Computed values

With HSE06, we obtain for IrGe4 (space group P3121) (-4.5% biaxial strain in the (0001) plane, other dimensions held) a calculated bandgap energy of 0.00 eV. With optB86b-vdW, we obtain for La$_{3}$Ni$_{2}$S$_{6}$ (space group I4/mmm, no. 139) a calculated bandgap energy of 0.00 eV.